We ran RPBE-D3//r2SCAN+rVV10 on SF4 adsorbate on the (0001) surface of α-quartz SiO2 with a geminal silanol coverage of 9.7 per nm² (intact molecule, surface coverage 0.70 nm^-2) (remark: the same calculation in r2SCAN+rVV10 missed its lab check) and found that its adsorption energy (negative if bound) is -0.23 eV.